Relaxed structures from a DFT study of AlMe2(OiPr) adsorbed on bare θ-TaN(0001), ending in Ta

They can include metastable forms and reference structures, such as a clean host or a free molecule. Learned potentials proposed many of the starting structures, and made any amorphous part.

A slab (AlC5H13N36OTa48), relaxed in r2SCAN+rVV10 with the first 36 atoms held:
104
Lattice="10.1499 0 0 -5.0749 8.79 0 0 0 33" pbc="T T F"
Ta 0 0 5
Ta 5.075 0 5
Ta 2.537 1.465 5
Ta 7.612 1.465 5
Ta 0 2.93 5
Ta 5.075 2.93 5
Ta -2.537 4.395 5
Ta 2.537 4.395 5
Ta 0 5.86 5
Ta 5.075 5.86 5
Ta -2.537 7.325 5
Ta 2.537 7.325 5
N 3.383 0 6.44
N 8.458 0 6.44
N 0.846 1.465 6.44
N 5.921 1.465 6.44
N -1.692 2.93 6.44
N 3.383 2.93 6.44
N 0.846 4.395 6.44
N 5.921 4.395 6.44
N -1.692 5.86 6.44
N 3.383 5.86 6.44
N -4.229 7.325 6.44
N 0.846 7.325 6.44
Ta 0 0 7.88
Ta 5.075 0 7.88
Ta 2.537 1.465 7.88
Ta 7.612 1.465 7.88
Ta 0 2.93 7.88
Ta 5.075 2.93 7.88
Ta -2.537 4.395 7.88
Ta 2.537 4.395 7.88
Ta 0 5.86 7.88
Ta 5.075 5.86 7.88
Ta -2.537 7.325 7.88
Ta 2.537 7.325 7.88
N 0.845 1.464 9.321
N 5.92 1.464 9.32
N -1.692 2.93 9.319
N 3.382 2.931 9.32
N 0.844 4.397 9.325
N 5.92 4.396 9.321
N -1.687 5.859 9.324
N 3.381 5.861 9.324
N -4.229 7.324 9.32
N 0.847 7.321 9.328
N -1.691 8.789 9.32
N 3.381 8.786 9.323
Ta 2.538 1.464 10.762
Ta 7.61 1.463 10.762
Ta -0.003 2.93 10.766
Ta 5.074 2.932 10.761
Ta -2.535 4.397 10.765
Ta 2.533 4.4 10.771
Ta 0.003 5.86 10.787
Ta 5.074 5.864 10.769
Ta -2.533 7.325 10.767
Ta 2.536 7.322 10.781
Ta 0.002 8.787 10.77
Ta 5.073 8.785 10.764
N 3.378 0.001 12.172
N 8.459 0 12.181
N 0.84 1.457 12.167
N 5.922 1.476 12.169
N 3.378 2.935 12.171
N 8.451 2.926 12.17
N 0.836 4.388 12.187
N 5.921 4.402 12.17
N -1.686 5.856 12.186
N 3.39 5.856 12.186
N -4.217 7.326 12.181
N 0.851 7.316 12.219
Ta 0.019 0.025 13.632
Ta 5.08 0.026 13.619
Ta 2.533 1.458 13.639
Ta 7.609 1.485 13.629
Ta -0.022 2.883 13.64
Ta 5.059 2.934 13.637
Ta 2.549 4.341 13.638
Ta 7.588 4.388 13.632
Ta 5.102 5.836 13.648
Ta -2.532 7.323 13.634
Ta 2.584 7.355 13.71
Ta -0.015 5.824 13.772
H 3.922 7.249 15.351
O 0.277 5.743 15.814
Al 0.985 7.452 15.971
C 3.038 7.149 16.088
H -0.293 3.814 16.183
H 3.207 6.195 16.592
C -0.05 4.709 16.782
H 3.27 7.969 16.777
H -2.102 5.343 16.875
H 2.005 4.101 17.02
H 5.89 0.619 17.597
C 1.162 4.424 17.638
C -1.277 5.125 17.559
C 0.379 8.408 17.572
H -0.707 8.523 17.585
H -1.585 4.317 18.225
H 1.453 5.309 18.211
H -1.075 6.015 18.158
H 0.934 3.622 18.342
H 0.678 7.889 18.488

A slab (AlC5H13N36OTa48), relaxed in r2SCAN+rVV10 with the first 36 atoms held:
104
Lattice="10.1499 0 0 -5.0749 8.79 0 0 0 33" pbc="T T F"
Ta 0 0 5
Ta 5.075 0 5
Ta 2.537 1.465 5
Ta 7.612 1.465 5
Ta 0 2.93 5
Ta 5.075 2.93 5
Ta -2.537 4.395 5
Ta 2.537 4.395 5
Ta 0 5.86 5
Ta 5.075 5.86 5
Ta -2.537 7.325 5
Ta 2.537 7.325 5
N 3.383 0 6.44
N 8.458 0 6.44
N 0.846 1.465 6.44
N 5.921 1.465 6.44
N -1.692 2.93 6.44
N 3.383 2.93 6.44
N 0.846 4.395 6.44
N 5.921 4.395 6.44
N -1.692 5.86 6.44
N 3.383 5.86 6.44
N -4.229 7.325 6.44
N 0.846 7.325 6.44
Ta 0 0 7.88
Ta 5.075 0 7.88
Ta 2.537 1.465 7.88
Ta 7.612 1.465 7.88
Ta 0 2.93 7.88
Ta 5.075 2.93 7.88
Ta -2.537 4.395 7.88
Ta 2.537 4.395 7.88
Ta 0 5.86 7.88
Ta 5.075 5.86 7.88
Ta -2.537 7.325 7.88
Ta 2.537 7.325 7.88
N 3.383 0 9.32
N 8.456 0.003 9.324
N 0.843 1.467 9.322
N 5.925 1.465 9.324
N 3.384 2.929 9.319
N 8.457 2.929 9.331
N 0.843 4.391 9.322
N 5.923 4.394 9.322
N -1.694 5.856 9.321
N 3.383 5.859 9.32
N -4.23 7.325 9.319
N 0.846 7.324 9.318
Ta -0.004 0.006 10.767
Ta 5.077 -0.001 10.764
Ta 2.537 1.468 10.764
Ta 7.614 1.468 10.789
Ta -0.004 2.928 10.782
Ta 5.082 2.929 10.767
Ta 2.537 4.392 10.761
Ta 7.613 4.391 10.782
Ta -0.003 5.856 10.761
Ta 5.077 5.861 10.764
Ta -2.539 7.323 10.761
Ta 2.536 7.327 10.764
N 0.852 1.462 12.182
N 5.923 1.457 12.186
N -1.691 2.931 12.233
N 3.394 2.929 12.17
N 0.849 4.394 12.179
N 5.915 4.399 12.182
N -1.694 5.862 12.179
N 3.382 5.857 12.161
N -4.235 7.334 12.17
N 0.842 7.318 12.164
N -1.694 8.788 12.161
N 3.375 8.788 12.186
Ta 2.563 1.443 13.638
Ta 5.04 2.927 13.629
Ta 2.555 4.407 13.63
Ta 0.01 5.878 13.62
Ta 5.043 5.871 13.638
Ta -2.537 7.346 13.63
Ta 2.527 7.286 13.635
Ta -0.028 8.763 13.635
Ta 5.091 8.758 13.629
Ta 0.055 2.944 13.696
Ta -2.553 4.449 13.695
Ta 7.588 1.421 13.768
H 1.131 2.867 15.649
H 6.991 5.341 15.647
O 7.638 1.49 15.851
Al -1.612 3.071 15.875
H 1.586 8.552 16.305
C 0.29 2.877 16.402
C 7.416 4.617 16.404
C 7.134 0.582 16.865
H 0.448 1.951 16.96
H 0.544 3.742 17.022
H 6.53 4.295 16.957
H -2.117 5.272 17.027
H 3.96 8.371 17.014
H 5.296 1.688 17.061
C 8.297 0.047 17.671
C 6.096 1.3 17.697
H 8.779 0.847 18.239
H 6.547 2.13 18.248
H 5.658 0.61 18.421
H 2.868 8.084 18.377

A slab (AlC5H13N36OTa48), relaxed in r2SCAN+rVV10 with the first 36 atoms held:
104
Lattice="10.1499 0 0 -5.0749 8.79 0 0 0 33" pbc="T T F"
Ta 0 0 5
Ta 5.075 0 5
Ta 2.537 1.465 5
Ta 7.612 1.465 5
Ta 0 2.93 5
Ta 5.075 2.93 5
Ta -2.537 4.395 5
Ta 2.537 4.395 5
Ta 0 5.86 5
Ta 5.075 5.86 5
Ta -2.537 7.325 5
Ta 2.537 7.325 5
N 3.383 0 6.44
N 8.458 0 6.44
N 0.846 1.465 6.44
N 5.921 1.465 6.44
N -1.692 2.93 6.44
N 3.383 2.93 6.44
N 0.846 4.395 6.44
N 5.921 4.395 6.44
N -1.692 5.86 6.44
N 3.383 5.86 6.44
N -4.229 7.325 6.44
N 0.846 7.325 6.44
Ta 0 0 7.88
Ta 5.075 0 7.88
Ta 2.537 1.465 7.88
Ta 7.612 1.465 7.88
Ta 0 2.93 7.88
Ta 5.075 2.93 7.88
Ta -2.537 4.395 7.88
Ta 2.537 4.395 7.88
Ta 0 5.86 7.88
Ta 5.075 5.86 7.88
Ta -2.537 7.325 7.88
Ta 2.537 7.325 7.88
N 3.381 0.001 9.323
N 8.456 0.001 9.324
N 0.846 1.465 9.325
N 5.924 1.463 9.325
N 3.383 2.927 9.322
N 8.457 2.926 9.327
N 0.845 4.392 9.322
N 5.923 4.393 9.323
N -1.694 5.859 9.323
N 3.383 5.861 9.32
N -4.23 7.326 9.32
N 0.844 7.325 9.322
Ta 5.076 0 10.768
Ta 10.146 0.002 10.767
Ta 2.539 1.466 10.774
Ta 7.612 1.462 10.784
Ta -0.003 2.928 10.771
Ta 5.079 2.93 10.768
Ta 2.539 4.396 10.761
Ta 7.614 4.391 10.775
Ta -0.002 5.858 10.763
Ta 5.077 5.861 10.762
Ta -2.54 7.327 10.764
Ta 2.535 7.329 10.766
N 3.383 0.003 12.185
N 0.849 1.45 12.196
N 5.921 1.459 12.192
N 3.39 2.931 12.184
N 8.446 2.914 12.206
N 0.856 4.405 12.169
N 5.922 4.395 12.182
N -1.695 5.863 12.181
N 3.391 5.877 12.169
N -4.229 7.326 12.174
N 0.837 7.317 12.178
N 3.367 8.784 12.185
Ta 5.074 2.924 13.632
Ta 0.012 2.951 13.628
Ta 2.576 4.446 13.612
Ta -0.004 5.866 13.635
Ta 5.089 5.858 13.636
Ta -2.534 7.307 13.633
Ta 5.071 8.746 13.641
Ta -0.043 8.775 13.638
Ta 2.546 1.463 13.665
Ta -2.51 4.404 13.654
Ta 2.528 7.29 13.658
Ta 7.555 1.42 13.77
H 1.759 3.09 14.572
C 0.597 1.445 15.241
H 0.096 0.52 15.672
O 7.797 1.352 15.855
H 1.902 7.506 15.937
H 1.424 1.591 15.958
Al -1.159 2.737 15.985
H 5.232 0.452 16.393
H 3.585 7.693 16.578
C 2.531 7.89 16.77
C 7.312 0.567 16.982
C 5.844 0.845 17.213
H 5.654 1.917 17.285
H 2.22 7.308 17.641
H 7.884 0.926 17.845
C -1.049 3.393 17.819
H -0.433 4.294 17.856
H 5.516 0.362 18.136
H -2.037 3.655 18.21
H -0.606 2.664 18.504

A slab (AlC5H13N36OTa48), relaxed in r2SCAN+rVV10 with the first 36 atoms held:
104
Lattice="10.1499 0 0 -5.0749 8.79 0 0 0 33" pbc="T T F"
Ta 0 0 5
Ta 5.075 0 5
Ta 2.537 1.465 5
Ta 7.612 1.465 5
Ta 0 2.93 5
Ta 5.075 2.93 5
Ta -2.537 4.395 5
Ta 2.537 4.395 5
Ta 0 5.86 5
Ta 5.075 5.86 5
Ta -2.537 7.325 5
Ta 2.537 7.325 5
N 3.383 0 6.44
N 8.458 0 6.44
N 0.846 1.465 6.44
N 5.921 1.465 6.44
N -1.692 2.93 6.44
N 3.383 2.93 6.44
N 0.846 4.395 6.44
N 5.921 4.395 6.44
N -1.692 5.86 6.44
N 3.383 5.86 6.44
N -4.229 7.325 6.44
N 0.846 7.325 6.44
Ta 0 0 7.88
Ta 5.075 0 7.88
Ta 2.537 1.465 7.88
Ta 7.612 1.465 7.88
Ta 0 2.93 7.88
Ta 5.075 2.93 7.88
Ta -2.537 4.395 7.88
Ta 2.537 4.395 7.88
Ta 0 5.86 7.88
Ta 5.075 5.86 7.88
Ta -2.537 7.325 7.88
Ta 2.537 7.325 7.88
N 8.458 0 9.32
N 0.843 1.466 9.319
N 5.919 1.463 9.322
N 3.383 2.93 9.318
N 8.455 2.932 9.324
N 0.844 4.393 9.319
N 5.923 4.395 9.325
N -1.695 5.857 9.329
N 3.387 5.859 9.319
N -4.228 7.322 9.323
N 0.845 7.326 9.321
N -1.692 8.787 9.323
Ta 5.073 0.001 10.771
Ta 10.148 0.001 10.765
Ta 2.534 1.464 10.76
Ta 7.609 1.468 10.768
Ta -0.003 2.931 10.77
Ta 5.075 2.928 10.767
Ta -2.538 4.398 10.789
Ta 2.539 4.394 10.759
Ta 0 5.858 10.765
Ta 5.082 5.859 10.772
Ta -2.541 7.317 10.778
Ta 2.541 7.327 10.761
N 8.454 0.003 12.177
N 0.841 1.463 12.173
N 5.909 1.459 12.185
N 3.378 2.929 12.169
N 8.45 2.932 12.2
N 0.856 4.384 12.168
N 5.919 4.389 12.201
N -1.694 5.86 12.205
N 3.401 5.854 12.177
N -4.23 7.331 12.193
N 0.857 7.339 12.168
N -1.702 8.787 12.183
Ta 0.03 0.025 13.637
Ta 7.6 1.442 13.631
Ta 2.509 1.482 13.625
Ta -0.02 2.949 13.643
Ta 5.032 2.903 13.634
Ta 2.539 4.4 13.632
Ta 0.049 5.884 13.618
Ta 2.584 7.31 13.628
Ta 5.048 5.873 13.661
Ta -2.497 7.386 13.673
Ta -0.021 8.735 13.66
Ta 7.532 4.319 13.774
H 1.704 8.755 14.688
C -0.859 7.051 15.294
H -1.935 7.088 15.675
O -2.596 4.699 15.828
Al -0.754 4.801 15.917
H 4.853 5.236 15.856
H -0.34 7.583 16.1
H 5.529 2.901 16.376
H 5.834 6.647 16.465
C 5.488 5.637 16.682
C 6.627 4.677 16.941
C 6.155 3.264 17.201
H 7 2.581 17.304
H 4.806 5.679 17.534
C -0.16 4.446 17.743
H 0.931 4.414 17.788
H 7.204 5.029 17.805
H 5.556 3.23 18.113
H -0.529 3.481 18.102
H -0.497 5.212 18.448

A slab (AlC5H13N36OTa48), relaxed in rev-vdW-DF2 with the first 36 atoms held:
104
Lattice="10.1844 0 0 -5.0922 8.8199 0 0 0 33.1122" pbc="T T F"
Ta 0 0 5.017
Ta 5.092 0 5.017
Ta 2.546 1.47 5.017
Ta 7.638 1.47 5.017
Ta 0 2.94 5.017
Ta 5.092 2.94 5.017
Ta -2.546 4.41 5.017
Ta 2.546 4.41 5.017
Ta 0 5.88 5.017
Ta 5.092 5.88 5.017
Ta -2.546 7.35 5.017
Ta 2.546 7.35 5.017
N 3.394 0 6.462
N 8.487 0 6.462
N 0.849 1.47 6.462
N 5.941 1.47 6.462
N -1.698 2.94 6.462
N 3.395 2.94 6.462
N 0.849 4.41 6.462
N 5.941 4.41 6.462
N -1.698 5.88 6.462
N 3.394 5.88 6.462
N -4.243 7.35 6.462
N 0.849 7.35 6.462
Ta 0 0 7.907
Ta 5.092 0 7.907
Ta 2.546 1.47 7.907
Ta 7.638 1.47 7.907
Ta 0 2.94 7.907
Ta 5.092 2.94 7.907
Ta -2.546 4.41 7.907
Ta 2.546 4.41 7.907
Ta 0 5.88 7.907
Ta 5.092 5.88 7.907
Ta -2.546 7.35 7.907
Ta 2.546 7.35 7.907
N 0.848 1.469 9.353
N 5.94 1.469 9.352
N -1.698 2.94 9.351
N 3.394 2.941 9.352
N 0.847 4.412 9.357
N 5.94 4.411 9.353
N -1.693 5.88 9.356
N 3.392 5.881 9.356
N -4.243 7.349 9.352
N 0.851 7.346 9.36
N -1.697 8.819 9.352
N 3.392 8.816 9.355
Ta 2.546 1.469 10.798
Ta 7.637 1.468 10.799
Ta -0.002 2.941 10.802
Ta 5.092 2.941 10.798
Ta -2.543 4.412 10.801
Ta 2.542 4.415 10.807
Ta 0.003 5.88 10.822
Ta 5.091 5.884 10.805
Ta -2.542 7.349 10.803
Ta 2.545 7.347 10.818
Ta 0.003 8.817 10.806
Ta 5.09 8.815 10.8
N 3.388 -0.001 12.213
N 0.844 1.463 12.207
N 5.943 1.481 12.21
N 3.39 2.945 12.212
N 8.481 2.937 12.211
N 0.838 4.407 12.229
N 5.941 4.417 12.21
N -1.69 5.877 12.227
N 3.4 5.877 12.23
N -4.234 7.351 12.222
N 3.395 8.819 12.226
N 0.856 7.339 12.263
Ta 0.017 0.025 13.674
Ta 5.092 0.028 13.659
Ta 2.541 1.464 13.681
Ta 7.637 1.491 13.674
Ta -0.016 2.899 13.682
Ta 5.079 2.944 13.68
Ta 2.561 4.359 13.679
Ta 7.614 4.403 13.676
Ta 5.117 5.852 13.687
Ta -2.546 7.35 13.677
Ta -0.017 5.844 13.812
Ta 2.586 7.378 13.758
H 3.909 7.266 15.448
O 0.234 5.792 15.87
Al 0.956 7.515 16.019
H -0.355 3.859 16.23
C 3.01 7.201 16.167
H 3.149 6.244 16.693
C -0.111 4.756 16.841
H -2.175 5.4 16.91
H 3.24 8.034 16.854
H 1.947 4.128 17.098
H 5.863 0.669 17.647
C -1.351 5.176 17.607
C 0.333 8.479 17.622
H -0.761 8.591 17.625
C 1.092 4.453 17.712
H -1.156 6.068 18.22
H -1.671 4.358 18.27
H 1.386 5.333 18.307
H 0.847 3.637 18.408
H 0.632 7.955 18.545

A slab (AlC5H13N36OTa48), relaxed in vdW-DF2 with the first 36 atoms held:
104
Lattice="10.427 0 0 -5.2135 9.03 0 0 0 33.9009" pbc="T T F"
Ta 0 0 5.136
Ta 5.214 0 5.136
Ta 2.606 1.505 5.136
Ta 7.82 1.505 5.136
Ta 0 3.01 5.136
Ta 5.214 3.01 5.136
Ta -2.606 4.515 5.136
Ta 2.606 4.515 5.136
Ta 0 6.02 5.136
Ta 5.213 6.02 5.136
Ta -2.606 7.525 5.136
Ta 2.606 7.525 5.136
N 3.475 0 6.616
N 8.689 0 6.616
N 0.869 1.505 6.616
N 6.083 1.505 6.616
N -1.738 3.01 6.616
N 3.475 3.01 6.616
N 0.869 4.515 6.616
N 6.083 4.515 6.616
N -1.738 6.02 6.616
N 3.475 6.02 6.616
N -4.345 7.525 6.616
N 0.869 7.525 6.616
Ta 0 0 8.095
Ta 5.214 0 8.095
Ta 2.606 1.505 8.095
Ta 7.82 1.505 8.095
Ta 0 3.01 8.095
Ta 5.214 3.01 8.095
Ta -2.606 4.515 8.095
Ta 2.606 4.515 8.095
Ta 0 6.02 8.095
Ta 5.213 6.02 8.095
Ta -2.606 7.525 8.095
Ta 2.606 7.525 8.095
N 0.869 1.504 9.575
N 6.082 1.503 9.574
N -1.738 3.01 9.572
N 3.474 3.01 9.574
N 0.867 4.518 9.58
N 6.081 4.516 9.574
N -1.733 6.02 9.579
N 3.472 6.021 9.578
N -4.345 7.524 9.573
N 0.87 7.521 9.585
N -1.737 9.028 9.573
N 3.473 9.026 9.577
Ta 2.606 1.505 11.055
Ta 7.818 1.502 11.056
Ta -0.002 3.011 11.06
Ta 5.213 3.011 11.054
Ta -2.603 4.516 11.059
Ta 2.602 4.522 11.066
Ta 0.004 6.021 11.089
Ta 5.212 6.024 11.06
Ta -2.601 7.525 11.06
Ta 2.604 7.521 11.082
Ta 0.002 9.026 11.066
Ta 5.211 9.026 11.056
N 3.468 0.001 12.492
N 0.863 1.499 12.486
N 6.083 1.513 12.491
N 3.471 3.017 12.492
N 8.684 3.003 12.49
N 0.858 4.513 12.517
N 6.083 4.52 12.487
N -1.731 6.015 12.513
N 3.482 6.02 12.514
N -4.333 7.527 12.496
N 3.473 9.023 12.511
N 0.877 7.519 12.557
Ta 0.014 0.02 14
Ta 5.208 0.038 13.995
Ta 2.602 1.502 14.013
Ta 7.824 1.526 14.002
Ta -0.012 2.965 14.009
Ta 5.206 3.012 14.009
Ta 2.632 4.458 14.007
Ta 7.793 4.503 14.005
Ta 5.24 5.993 14.011
Ta -2.63 7.527 14.004
Ta 2.644 7.561 14.111
Ta -0.033 5.976 14.182
H 3.844 7.397 16.081
O 0.143 6.023 16.286
Al 0.944 7.731 16.423
C 2.958 7.426 16.75
H -0.544 4.132 16.758
C -0.275 5.03 17.326
H 3.027 6.498 17.325
H -2.31 5.787 17.356
H 3.168 8.279 17.404
H 1.761 4.348 17.666
H -0.904 8.904 17.85
H 5.828 0.77 17.93
C 0.181 8.796 17.919
C -1.511 5.55 18.062
C 0.908 4.714 18.242
H -1.28 6.443 18.646
H -1.875 4.776 18.743
H 1.213 5.592 18.818
H 0.615 3.933 18.948
H 0.416 8.323 18.881

A slab (AlC5H13N36OTa48), relaxed in rev-vdW-DF2 with the first 36 atoms held:
104
Lattice="10.1844 0 0 -5.0922 8.8199 0 0 0 33.1122" pbc="T T F"
Ta 0 0 5.017
Ta 5.092 0 5.017
Ta 2.546 1.47 5.017
Ta 7.638 1.47 5.017
Ta 0 2.94 5.017
Ta 5.092 2.94 5.017
Ta -2.546 4.41 5.017
Ta 2.546 4.41 5.017
Ta 0 5.88 5.017
Ta 5.092 5.88 5.017
Ta -2.546 7.35 5.017
Ta 2.546 7.35 5.017
N 3.394 0 6.462
N 8.487 0 6.462
N 0.849 1.47 6.462
N 5.941 1.47 6.462
N -1.698 2.94 6.462
N 3.395 2.94 6.462
N 0.849 4.41 6.462
N 5.941 4.41 6.462
N -1.698 5.88 6.462
N 3.394 5.88 6.462
N -4.243 7.35 6.462
N 0.849 7.35 6.462
Ta 0 0 7.907
Ta 5.092 0 7.907
Ta 2.546 1.47 7.907
Ta 7.638 1.47 7.907
Ta 0 2.94 7.907
Ta 5.092 2.94 7.907
Ta -2.546 4.41 7.907
Ta 2.546 4.41 7.907
Ta 0 5.88 7.907
Ta 5.092 5.88 7.907
Ta -2.546 7.35 7.907
Ta 2.546 7.35 7.907
N 8.487 0.001 9.352
N 0.846 1.471 9.351
N 5.94 1.468 9.354
N 3.394 2.94 9.35
N 8.484 2.942 9.356
N 0.847 4.408 9.35
N 5.943 4.41 9.357
N -1.701 5.877 9.359
N 3.398 5.88 9.351
N -4.242 7.348 9.355
N 0.849 7.351 9.352
N -1.698 8.817 9.354
Ta -0.001 0.001 10.802
Ta 5.091 0.002 10.807
Ta 2.543 1.469 10.798
Ta 7.636 1.473 10.806
Ta -0.003 2.941 10.807
Ta 5.093 2.938 10.804
Ta -2.547 4.412 10.823
Ta 2.548 4.409 10.796
Ta 0.001 5.879 10.799
Ta 5.099 5.879 10.809
Ta -2.55 7.343 10.812
Ta 2.549 7.352 10.797
N 8.485 0.004 12.218
N 0.843 1.471 12.216
N 5.929 1.464 12.227
N 3.39 2.94 12.209
N 8.476 2.945 12.24
N 0.859 4.401 12.207
N 5.941 4.406 12.243
N -1.701 5.878 12.242
N 3.412 5.875 12.217
N -4.243 7.354 12.235
N 0.859 7.365 12.21
N -1.707 8.815 12.225
Ta 0.025 0.027 13.681
Ta 2.52 1.488 13.67
Ta 7.627 1.451 13.677
Ta 5.047 2.913 13.676
Ta -0.021 2.968 13.69
Ta 2.549 4.417 13.674
Ta 0.036 5.901 13.655
Ta 5.065 5.894 13.703
Ta 2.594 7.337 13.672
Ta -2.501 7.402 13.712
Ta -0.022 8.763 13.704
Ta 7.57 4.346 13.813
H 1.704 8.783 14.745
C -0.838 7.093 15.353
H -1.914 7.142 15.75
O -2.603 4.749 15.878
H 4.865 5.223 15.906
Al -0.742 4.89 15.984
H -0.301 7.698 16.108
H 5.63 2.879 16.461
H 5.816 6.67 16.514
C 5.491 5.646 16.74
C 6.658 4.715 17.006
C 6.23 3.288 17.295
H 7.103 2.633 17.432
H 4.799 5.678 17.596
C -0.13 4.481 17.805
H 0.968 4.547 17.853
H 7.235 5.101 17.866
H -0.412 3.459 18.104
H 5.613 3.255 18.205
H -0.539 5.177 18.555

A slab (AlC5H13N36OTa48), relaxed in vdW-DF2 with the first 36 atoms held:
104
Lattice="10.427 0 0 -5.2135 9.03 0 0 0 33.9009" pbc="T T F"
Ta 0 0 5.136
Ta 5.214 0 5.136
Ta 2.606 1.505 5.136
Ta 7.82 1.505 5.136
Ta 0 3.01 5.136
Ta 5.214 3.01 5.136
Ta -2.606 4.515 5.136
Ta 2.606 4.515 5.136
Ta 0 6.02 5.136
Ta 5.213 6.02 5.136
Ta -2.606 7.525 5.136
Ta 2.606 7.525 5.136
N 3.475 0 6.616
N 8.689 0 6.616
N 0.869 1.505 6.616
N 6.083 1.505 6.616
N -1.738 3.01 6.616
N 3.475 3.01 6.616
N 0.869 4.515 6.616
N 6.083 4.515 6.616
N -1.738 6.02 6.616
N 3.475 6.02 6.616
N -4.345 7.525 6.616
N 0.869 7.525 6.616
Ta 0 0 8.095
Ta 5.214 0 8.095
Ta 2.606 1.505 8.095
Ta 7.82 1.505 8.095
Ta 0 3.01 8.095
Ta 5.214 3.01 8.095
Ta -2.606 4.515 8.095
Ta 2.606 4.515 8.095
Ta 0 6.02 8.095
Ta 5.213 6.02 8.095
Ta -2.606 7.525 8.095
Ta 2.606 7.525 8.095
N 8.689 0 9.574
N 0.866 1.506 9.574
N 6.081 1.503 9.576
N 3.475 3.01 9.572
N 8.687 3.012 9.581
N 0.866 4.513 9.573
N 6.086 4.515 9.58
N -1.741 6.016 9.584
N 3.478 6.019 9.573
N -4.343 7.522 9.576
N 0.868 7.526 9.575
N -1.738 9.027 9.576
Ta -0.002 0.002 11.058
Ta 5.212 0 11.064
Ta 2.604 1.504 11.053
Ta 7.817 1.508 11.063
Ta -0.005 3.012 11.067
Ta 5.215 3.007 11.06
Ta -2.606 4.519 11.092
Ta 2.608 4.514 11.053
Ta -0.001 6.018 11.061
Ta 5.223 6.019 11.064
Ta -2.608 7.516 11.072
Ta 2.609 7.527 11.054
N 8.684 0.001 12.501
N 0.863 1.502 12.495
N 6.069 1.495 12.51
N 3.471 3.01 12.49
N 8.674 3.014 12.535
N 0.875 4.508 12.495
N 6.089 4.506 12.53
N -1.734 6.027 12.535
N 3.495 6.017 12.496
N -4.341 7.534 12.514
N 0.876 7.535 12.496
N -1.747 9.025 12.509
Ta 0.03 0.021 14.009
Ta 2.575 1.522 13.995
Ta 7.814 1.483 14.001
Ta -0.014 3.03 14.022
Ta 5.165 2.983 14.002
Ta 2.619 4.518 14.006
Ta 0.058 6.044 14
Ta 5.175 6.032 14.01
Ta 2.662 7.5 14.003
Ta -2.578 7.598 14.047
Ta -0.035 8.982 14.033
Ta 7.715 4.411 14.19
H 1.747 8.989 15.037
C -0.877 7.202 15.713
H -1.947 7.218 16.083
O -2.584 4.738 16.314
Al -0.716 4.879 16.336
H -0.353 7.728 16.515
H 5.187 5.537 16.697
H 5.73 2.986 16.968
H 6.314 6.734 17.388
C 6.994 4.667 17.544
C 5.9 5.733 17.509
H 7.268 2.515 17.712
C 6.458 3.248 17.74
H 1.092 4.608 18.135
C -0.001 4.568 18.154
H -2.743 4.899 18.36
H 5.331 5.704 18.444
H -0.287 3.583 18.538
H 5.959 3.179 18.711
H -0.347 5.317 18.873
